[HSE06] an O vacancy near the interface of Al2O3 on 4H-SiC(0001), 2.9 Å into the amorphous Al2O3 from interface 1, the Si face, (0001), of 4H-SiC against Al2O3, at a site bonded to 3 Al (remark: one site in one model; a metastable level; this method missed its lab check): E(+1/0) − E_V in terms of the 4H-SiC valence band edge = 0.90 eV, E_C − ε(+1/0) of 4H-SiC = 2.23 eV, thermodynamic transition level ε(+1/0) relative to the valence band maximum of amorphous Al₂O₃ = 2.78 eV, E_c − E(+1/0), amorphous Al₂O₃ = 2.66 eV
[HSE06 on r2SCAN geometries] amorphous Ga-Zn oxide (Ga:Zn = 2:1), Zn atom (bonded to 4 O; 3.58 Å from the defect) at an O vacancy (charge 0; the missing O was bonded to 2 Ga and 2 Zn; nearest metals Ga at 1.4 Å, Ga at 1.6 Å, Zn at 2.1 Å, Zn at 2.6 Å and Ga at 3.4 Å) (remark: such values missed their lab check; a learned potential made the glass): nuclear quadrupole coupling constant C_Q of ⁶⁷Zn = 29.9 MHz